DFT results

Compound & Symmetry & Case & Functional & Remark & Result & expt. \\
\hline
ordered In$_{0.5}$Ga$_{0.5}$S$_{0.5}$Se$_{0.5}$ & - & isolated sheet & RPBE+D3 & doubtful & CBM depth below vacuum 4.46 eV & - \\
cubic BaTiO3 & Pm-3m & - & r²SCAN & - & effective mass of electrons 0.64 m_0 & BaTiO3 (P4mm): electron mass 6.5 m_e \\
TaAs$_2$ & I4/mmm & - & GGA-PBE & - & unit-cell edge length a 3.438 Å; c 8.609 Å; crystallographic density D$_x$ 10.80 g/cm^3; nearest-neighbor distance averaged over all atoms 2.783 Å; mean As–neighbor distance (10 nearest neighbors) 2.838 Å & TaAs2 (NbAs2 type, C2/m): density 10.34 g/cm³ (X-ray density, X-ray diffraction) \\
MoSeTe & - & isolated sheet, bilayer, one layer rotated by 180°, Te directly above Mo & PBE+D3(BJ) & doubtful & CBM depth below vacuum 4.70 eV & - \\
Hf$_2$CN & P$\bar{6}$m2 & - & GGA-PBEsol & - & crystallographic density D$_x$ 13.41 g/cm^3; nearest-neighbor distance averaged over all atoms 2.254 Å; unit-cell edge length a 3.174 Å; c 10.87 Å; mean Hf–neighbor distance (6 nearest neighbors) 2.282 Å & - \\
WS$_2$ & - & isolated sheet, parallel bilayer, S-on-S stacking & GGA-PBEsol & - & E$_{vac}$ − E$_{VBM}$ 5.56 eV & - \\
ZrSeTe & - & sheet & r²SCAN & doubtful & workfunction 4.91 eV & - \\
ordered Al$_{0.5}$In$_{0.5}$GaNAs & Pm & superlattice with a 1 + 1 repeat & WC & - & atomic volume 17.8 Å³ per atom & - \\
ordered Cd$_{0.25}$Hg$_{0.25}$Zn$_{0.5}$Se$_{0.5}$Te$_{0.5}$ & Pmm2 & superlattice with a 2 + 2 repeat & GGA-PBEsol & - & formation energy from the elements -0.41 eV atom⁻¹ & - \\
TaAsP & Pmmn & superlattice with a 2 + 2 repeat & GGA-PBE & - & formation energy from the elements -0.35 eV atom⁻¹ & - \\
GaSe & - & sheet, two layers, turned 180°, Se over Se & r2SCAN+D3(BJ) & - & unit-cell edge length a 3.749 Å; nearest-neighbor distance averaged over all atoms 2.444 Å; z$_{max}$ − z$_{min}$ of the atomic positions 13.42 Å; distance between the centres of the two layers 8.670 Å & - \\
KLaHfTiO$_6$ & Pm & superlattice with a 1 + 1 repeat & SevenNet-0+D3(BJ) (machine-learned potential) & - & formation energy from the elements -3.29 eV atom⁻¹ & - \\